Computed values

We ran r2SCAN+rVV10 on Br1 I3 Pb2 [No. 186] and found that its volume is 40 Å^3/atom. When CoSbP [P21/c] is calculated with r2SCAN meta-GGA, the modulus of rigidity is 103 GPa, the Young's modulus (Y) is 248 GPa, the Poisson's ratio is 0.20, the D_calc is 7.20 g/cm3, the bulk modulus is 135 GPa and the universal anisotropy index (5G_V/G_R + K_V/K_R − 6) is 0.53. When Hf3Co2Ga4 [P-6] is calculated with r2SCAN meta-GGA, the formation energy per atom is -0.5 eV/atom. When Ca4 Cd3 In1 [No. 139] is calculated with r2SCAN meta-GGA, the V_zz at the Ca nucleus is -0.35 ×10²¹ V/m², the EFG asymmetry (Ca) is 0.94, the magnitude of the Ca quadrupole coupling constant is 0.343 MHz, the highest zero-field quadrupole resonance frequency of the Ca nuclei is 0.067 MHz, the V_zz at the In nucleus is 2.15 ×10²¹ V/m² and the EFG asymmetry (In) is 0.00. We ran r2SCAN+rVV10 on Ca5 Sb2 [No. 15] and found that its single-crystal elastic constant C11 is 52.6 GPa, its single-crystal elastic constant C12 is 16.7 GPa, its single-crystal elastic constant C13 is 24.5 GPa, its single-crystal elastic constant C22 is 34.7 GPa, its single-crystal elastic constant C23 is 25.0 GPa and its single-crystal elastic constant C33 is 68.6 GPa. We ran r2SCAN meta-GGA on Ag1 F8 Hg2 Mg1 [No. 2] and found that its theoretical smallest direct gap is 1.29 eV and its theoretical E_g^SOC is 1.22 eV. We ran HSE06 hybrid DFT on BaSrTeSe [R3m] and found that its theoretical smallest direct gap is 2.96 eV, its theoretical E_g^SOC is 2.16 eV and its theoretical E_g^dir (with SOC) is 2.78 eV. When Nb1 Rb3 S4 [No. 62] is calculated with r2SCAN+rVV10, the hydrostatic pressure coefficient of the energy gap is -11.9 meV/GPa, the theoretical band gap volume deformation potential is 0.24 eV, the theoretical derivative of the smallest direct gap with respect to ln V is 0.24 eV and the bulk modulus is 19.8 GPa. We ran r2SCAN meta-GGA on rhodium orthovanadate [No. 109] and found that its V_zz at the Rh nucleus is -4.82 ×10²¹ V/m², its EFG asymmetry (Rh) is 0.64, its V_zz at the V nucleus is 5.80 ×10²¹ V/m², its EFG asymmetry (V) is 0.26, its magnitude of the V quadrupole coupling constant is 7.29 MHz and its highest zero-field quadrupole resonance frequency of the V nuclei is 1.55 MHz. When CoBr₂·4H₂O [No. 14] is calculated with HSE06 hybrid DFT, the theoretical energy band gap is 4.6 eV. When Ca2Zn3Si [Fmmm] is calculated with r2SCAN meta-GGA, the interband contribution to ε_2 at 0.5 eV is 39, the interband contribution to ε_2 at 0.75 eV is 47, the interband contribution to ε_2 at 1 eV is 34, the interband contribution to ε_2 at 1.25 eV is 28, the interband contribution to ε_2 at 1.5 eV is 24 and the interband contribution to ε_2 at 2 eV is 17. When La4Ag2N [P21/m] is calculated with r2SCAN meta-GGA, the number of 5d electrons per lanthanum atom in filled states is 2.0, the La 5d-band center vs. E_F (occupied states) is -1.69 eV, the number of 4f electrons per lanthanum atom in filled states is 0.1, the La 4f-band center vs. E_F (occupied states) is -2.08 eV, the number of 4d electrons per silver atom in filled states is 9.7 and the Ag 4d-band center vs. E_F (occupied states) is -5.17 eV. When Sr2ZnGe3 [Fmmm] is calculated with r2SCAN meta-GGA, the absorption cross section per unit volume of a small sphere in water from 400 to 700 nm is 13 μm²/μm³ and the absorption cross section per unit volume of a small sphere in water from 700 to 1350 nm is 9.8 μm²/μm³. We ran r2SCAN meta-GGA on Ca1 Li4 N2 [No. 141] and found that its nearest-neighbour Li–N distance is 1.87 Å and its nearest-neighbour Ca–N distance is 2.49 Å. We ran r2SCAN+U+rVV10 on Br4 I1 In1 Mn1 [No. 12] and found that its mean Bader charge on manganese atoms is 1.25 e, its mean Bader charge on indium atoms is 1.45 e, its mean Bader charge on iodine atoms is -0.53 e and its mean Bader charge on bromine atoms is -0.54 e. We ran r2SCAN meta-GGA on Al4 Ni1 Rh5 [No. 123] and found that its on-site magnetic moment m_Ni is 1.11 Bohr magnetons. When ZrTaO4 [I41md] is calculated with r2SCAN meta-GGA, the number of 4d electrons per zirconium atom in filled states is 1.8, the occupied Zr 4d band center relative to the valence band maximum is -6.35 eV, the number of 5d electrons per tantalum atom in filled states is 2.5, the occupied Ta 5d band center relative to the valence band maximum is -6.20 eV, the number of 2p electrons per oxygen atom in filled states is 4.9 and the occupied O 2p band center relative to the valence band maximum is -6.24 eV. We ran r2SCAN meta-GGA on In8 Sb1 [No. 139] and found that its interband contribution to ε_2 at 0.5 eV is 163, its interband contribution to ε_2 at 0.75 eV is 88, its interband contribution to ε_2 at 1 eV is 72, its interband contribution to ε_2 at 1.25 eV is 42, its interband contribution to ε_2 at 1.5 eV is 35 and its interband contribution to ε_2 at 2 eV is 20. We ran r2SCAN+rVV10 on C₃₆H₂₈CuN₂O₂ [No. 2] and found that its avg. Bader vol. (N) is 12.8 Å³, its avg. Bader vol. (H) is 6.8 Å³, its avg. Bader vol. (Cu) is 12.5 Å³, its avg. Bader vol. (C) is 10.6 Å³ and its avg. Bader vol. (O) is 14.4 Å³. When C₆H₁₀Ba₂O₁₂S₂ [No. 11] is calculated with r2SCAN+rVV10, the hydrostatic pressure coefficient of the energy gap is 1.7 meV/GPa, the theoretical band gap volume deformation potential is -0.05 eV, the theoretical derivative of the smallest direct gap with respect to ln V is -0.05 eV and the bulk modulus is 31.8 GPa. When Al2 Ba1 La3 [No. 26] is calculated with r2SCAN meta-GGA, the reflectivity at 450 nm is 61 %, the reflectivity at 550 nm is 61 %, the reflectivity at 633 nm is 59 % and the reflectivity at 650 nm is 59 %. When Ac2 Ca1 N1 Tl1 [No. 123] is calculated with r2SCAN+rVV10, the product of resistivity and electron mean free path along the least favourable axis is 101 ×10⁻¹⁶ Ω m². We ran r2SCAN meta-GGA on Be4 C6 K6 O19 [No. 148] and found that its formation energy relative to the convex hull is 0.0 meV per atom, its crystal binding energy relative to isolated atoms is 5.51 eV/atom and its D_calc is 2.17 g/cm3. We ran r2SCAN meta-GGA on Ta1 Zn1 Zr2 [No. 123] and found that its V_zz at the Zr nucleus is 4.52 ×10²¹ V/m², its EFG asymmetry (Zr) is 0.00, its magnitude of the Zr quadrupole coupling constant is 19.2 MHz, its highest zero-field quadrupole resonance frequency of the Zr nuclei is 5.77 MHz, its V_zz at the Ta nucleus is 21.1 ×10²¹ V/m² and its EFG asymmetry (Ta) is 0.00.